θ-alumina, V_O, at the O site with 3 Al neighbors (average distance 1.83 Å), spin moment 0 μB in the +2 charge state and 1 μB in the +1 charge state | r2SCAN + one-dimensional multiphonon theory with HSE06 coupling (remark: one charge is never the lowest (negative U); one vibration describes it poorly; from an extrapolated curve; near or past the s-wave limit, so it only shows fast capture; depends on where the coupling is taken; such values missed their lab check badly, and real capture can be far faster) | σ_n (direct multiphonon, 300 K, q = +2): 2.9e-13 cm²
ordered inverse spinel zinc orthostannate (P4122), Zr_Zn, lattice site of multiplicity 4 and Wyckoff letter a, bonded to 6 O, bond lengths averaging 2.13 Å | DD-RSH-CAM (remark: a further charge may be stable) | most positive stable charge state: 2 e | lowest stable defect charge state: 0.00 e
gas-phase reaction Zr(NiPr2)(OMe)3 → ZrH(OMe)3 + iPrN=CMe2 | transition-state theory on PBE0-D3(BJ) (remark: not checked against measurements; the saddle lies below the separated products) | log10 k_uni (s⁻¹) in the high-pressure limit at 300 °C: -2.1 | log10 k_uni (s⁻¹) in the high-pressure limit at 400 °C: 0.2
Be-doped InAlP2 (P-4m2, 6.25% of In sites substituted, 6.8×10²⁰ cm⁻³), ordered alloy, neutral dopants in a periodic supercell, undoped r2SCAN lattice parameters, without SOC | TASK on r2SCAN geometries (remark: the same calculation in HSE06 missed its lab check; the band edge that is followed isn't the host's outermost in this method) | theoretical change in E_g with doping (host-like valence edge to host-like conduction edge): 0.013 eV
otherwise H-covered GaN(0001), reaction N2H4(g) + C2H5* → N2H3* + C2H6(g) (exchange with a surface group; the molecule's H atom bonds to the surface group's C atom, and the rest of the molecule stays on the surface) at a surface Ga atom, H on three top atoms in four, a neighbouring Ga bears H, 1.05 nm² cell | RPBE//r2SCAN+rVV10 (remark: not checked against measurements; the barrier may be largely the molecule's release from another site) | activation energy with respect to the adsorbed reactant: 1.36 eV | E_TS relative to separated reactants: 0.37 eV | reverse activation energy from the adsorbed products: 0.54 eV
aluminum nitride, Zr_Al–V_N center, charge +1, spin 1/2, about Cs symmetry, nucleus: Al with 3 N at 1.86 to 1.90 Å, 3.04 Å from the atom with the most spin, mean of 2 alike | HSE06 hybrid DFT (remark: the isotropic part lacks core polarization) | smallest-magnitude principal component of A(²⁷Al): 6.03 MHz | principal ²⁷Al hyperfine coupling of second-largest magnitude: 8.14 MHz | largest-magnitude principal component of A(²⁷Al): 18.6 MHz
zb-AlN:Be,Sn with Be on 4.17% and Sn on 4.17% of cation sites, stress-free, Al44Be2Sn2N48 SQS supercell, one configuration | DFT (PBEsol) (remark: not checked against measurements) | total energy relative to the wurtzite structure: 49.4 meV per formula unit
HfF4(-111) slab, reaction Hf(C2H5)* + F* + C2H6(g) → Hf(C2H5)2* + HF(g) at a top Hf atom (originally bonded to 6 F), 1.78 nm² surface cell | ωB97M-V//r2SCAN+rVV10 (remark: not checked against measurements) | reaction energy of the ligand uptake step: 2.39 eV
hexagonal boron nitride, Al_B–N_B center, at the measured lattice, charge 0, atom: Al with 4 N at 1.75 to 2.08 Å, part of the defect | PBEsol ΔSCF on r2SCAN geometries (remark: such values missed their lab check, which had only other elements) | ΔE_B(Al 2p) relative to Al_B (q = 0): 0.17 eV
clean (111) surface of platinum, Cl atom (in Cl4W; bonded to W, and to Pt of the surface) of the adsorbed product of the step WCl5 → WCl4* + Cl*, surface concentration Γ = 0.94 nm⁻² | PBEsol ΔSCF on r2SCAN+rVV10 geometries (remark: not checked against measurements; the program warned about the relaxation's electronic state; the product may have lower forms) | ΔBE(Cl 2p3/2) vs. Cl bonded to H in HCl(g) (adsorbate-free surface work function Φ added): -3.62 eV
Hf2Si2O5N2 (amorphous), reaction Hf-N + H2 → Hf-H + H-N of one molecule with one Hf-N bond, for cleavage of one typical Hf–N bond of length 2.22 Å, Hf center bound to 3 O and 4 N, departing N bound to 4 Hf, angles at N of 94°, 112° and 113° to the bond | PBE0-D3(BJ) on r2SCAN+rVV10 geometries (remark: the same calculation in r2SCAN+rVV10 missed its lab check on reaction energies; a learned potential made the glass; other bonds change too; the search is unsure in glasses with a metal; the attacked bond doesn't fully break; includes a lasting rearrangement of the glass) | energy change on reaction, starting from the free gas and the gas-free glass (negative when favoured): 1.26 eV
RhAl (Pm-3m), S migration by the interstitial mechanism, at the highest saddle for diffusion in three dimensions, S next to 4 Al and 2 Rh | r2SCAN meta-GGA (remark: rough, from a coarse k-mesh) | Ω_rel: 26.0 Å^3
rutile (titanium dioxide), Os_Ti, charge -1, spin 1/2, about C2h symmetry, nucleus: Ti with 6 O at 1.93 to 2.03 Å, 3.58 Å from the atom with the most spin, mean of 4 alike | r2SCAN on HSE06 geometries (remark: hardly checked against measurements for such a metal; in a test radical the isotropic part was over 25% off the all-electron value) | isotropic HFCC of titanium-47: 0.00 MHz | ⁴⁷Ti anisotropic hyperfine coupling b (A∥ = a + 2b): 0.31 MHz
zinc-blende ZnS (F-43m), interstitial Cl, with the pure elements as reservoirs | HSE06 hybrid DFT (remark: a lower state may be missing; not checked against measurements) | defect formation energy with E_F halfway between the VBM and CBM: 2.82 eV | q minimizing the formation energy E_f(q) at E_F = E_g/2 above the VBM: 1 e | formation energy at the VBM for charge state +1: 1.14 eV | formation energy at the VBM for charge state -1: 4.72 eV
In-Ga-Zn oxide (amorphous, 1:3:6 metal atomic ratio), O atom (bonded to 4 Zn; 2.60 Å from the defect) at interstitial H (charge -1; as H on metal; nearest metals Zn at 1.7 Å, Ga at 1.9 Å, Zn at 2.1 Å, Ga at 2.4 Å and Zn at 2.9 Å) | r2SCAN meta-GGA (remark: not checked against measurements; a learned potential made the glass; usually not the lowest form at this charge; without the cell's charged background, about 0.2 eV higher per unit of positive charge; with the core hole its sign may differ) | initial-state O 1s core-level shift (CLS) from the mean O binding energy in the defect-free film: 0.00 eV | initial-state contribution to the O 1s binding energy shift, referenced to the same atom with no defect present: -0.17 eV
Cl/Rh(100) adlayer system with atomic Cl, surface cell area 1.16 nm² | RPBE//rev-vdW-DF2 | mean reaction energy per adsorbate for forming the adlayer from Cl2(g), at 0.9 nm⁻²: -1.86 eV | mean reaction energy per adsorbate for forming the adlayer from Cl2(g), at 3.4 nm⁻²: -1.83 eV | mean reaction energy per adsorbate for forming the adlayer from Cl2(g), at 5.2 nm⁻²: -1.74 eV | mean reaction energy per adsorbate for forming the adlayer from Cl2(g), at 6.9 nm⁻²: -1.66 eV | mean reaction energy per adsorbate for forming the adlayer from Cl2(g), at 7.7 nm⁻²: -1.51 eV | mean reaction energy per adsorbate for forming the adlayer from Cl2(g), at 8.6 nm⁻²: -1.38 eV